Calculated properties

CaGeO3 wollastonite (space group P-1), Sr-for-Ca substitution (site 3 of 3), 1 of 6 replaced; GW (G0W0 from PBE); calculated largest E_g near the Fermi energy: 5.835 eV; calculated E_LUMO − E_HOMO: 5.835 eV
FeCo2Ni5 (space group Cmmm); DFT (LDA) (remark: doubtful: it includes the strain energy of another functional's geometry); formation energy per atom: 0.03 eV per atom
LiNbO3-type ZnGeO3, Nb-for-Ge substitution, 1 of 8 replaced; r²SCAN+rVV10; substitution energy: -2.04 eV
Mg5CuO6 (space group C2/m), Ag-for-Cu substitution, 1 of 4 replaced; DFT-PBEsol; maximum atom-resolved spin moment: 0.591 μ_B
Mn2CoAl (space group F-43m), Mg-for-Al substitution, 1 of 8 replaced; PBEsol+DMFT; largest lasting magnetic moment of any d shell in the paramagnetic regime: 3.208 μ_B; instantaneous d-shell moment (maximum over sites): 3.450 μ_B
K2Te5 (space group C2/m), neutral K vacancy, calculated in a cell of 28 atoms; mBJ; calculated largest E_g near the Fermi energy: 0.669 eV; calculated E_LUMO − E_HOMO: 0.000 eV
CaAg4Sb (space group F-43m); PET-MAD-S 1.6 (machine-learned potential); volume: 20.8 Å³ per atom
WRh3Al2, (101) slab, t_film ≈ 11 Å, surface ∥ parent {301}_tet, Ga replacing the outermost Al; DFT-HSE06; calculated energy band gap: 0.00 eV
Ag2SnSTe2 (space group Cmc21); DFT-PBEsol; volume: 29.1 Å³ per atom
CsMnInCl6 (space group P312), (11-20) surface, 13.1 Å film; DFT-r2SCAN; maximum atom-resolved spin moment: 4.568 μ_B
InAl2Sb3 (space group Cc), Ge-for-In substitution, 1 of 6 replaced; DFT-HSE06; calculated largest E_g near the Fermi energy: 0.717 eV; calculated E_LUMO − E_HOMO: 0.000 eV
WSi3C4 (space group Fmm2); DFT-r2SCAN (remark: doubtful: the cells may be in different spin or electronic states, so their differences needn't come from the stated change); average DOS within approximately ±0.4 eV of the Fermi level: 0.500 states/eV per atom
Ti5NbC3 (space group C2/m), Hf substituting for Ti (site 2 of 4), 1 in 20; DFT-r2SCAN; substitution energy: 0.24 eV
SnPb5SeTe5 (space group Pm); r²SCAN-L (remark: doubtful: it includes the strain energy of another functional's geometry); formation energy per atom: -0.49 eV per atom
Sr2Rh3PdGe4 (space group P-4m2), neutral Rh vacancy (5-fold site), relative to the pure elements, supercell of 30 atoms; r²SCAN+SOC (remark: doubtful: it includes the strain energy of another functional's geometry); defect formation enthalpy ΔH_f: 1.49 eV
MgMnVP2O8F2 (space group P-1), neutral F vacancy, calculated in a cell of 30 atoms; WC; calculated largest E_g near the Fermi energy: 0.777 eV; calculated E_LUMO − E_HOMO: 0.000 eV
Sc2Te3 (space group R-3c); DFT-r2SCAN; C33: 87.17 GPa; C44: 33.26 GPa; Hill-averaged Poisson ratio: 0.283; polycrystalline P-wave velocity: 4.113 km s⁻¹; shear sound speed (polycrystalline): 2.262 km s⁻¹; Debye temperature Θ_D from the average sound velocity: 240.2 K
MgPt2Ni (space group I4/mmm), (100) surface, 5.9 Å film; DFT-PBEsol; net magnetic moment μ: 0.17 μ_B/atom
PuRu (space group Pm-3m), (110) surface, 11.7 Å film; DFT (LDA) (remark: doubtful); calculated energy band gap: 0.00 eV
MgCd2ZnSe4 (space group P3m1), (11-20) surface, 10.5 Å film; DFT-PBEsol; electron affinity (EA): 4.12 eV
Ta4CoP (space group I422), neutral P vacancy, relative to the pure elements, supercell of 24 atoms; DFT-HSE06 (remark: doubtful: it includes the strain energy of another functional's geometry); defect formation enthalpy ΔH_f: 6.29 eV
Ga6AlAs5Sb2 (space group P1), Se-for-Sb substitution (next to 3 Al and 1 Ga), 1 of 6 replaced; PET-OMAD-S (machine-learned potential); substitution energy: -1.15 eV
Ba4Si2SeS7 (space group P1); MACE-MPA-0 (machine-learned potential); formation energy per atom: -1.61 eV per atom
RbLiCl2 (space group Cmcm), (100) surface, 6.1 Å film; DFT (LDA); electron affinity (EA): 2.05 eV